At the PBEsol level, Mo3TiC4 (C2/m, no. 12) (+1% (001) biaxial strain, out-of-plane dimension fixed) shows a mean distance to the nearest neighbour of 2.145 Å, a shortest distance from Mo to its first shell of neighbours of 2.127 Å and a longest distance from Mo to its first shell of neighbours of 2.211 Å.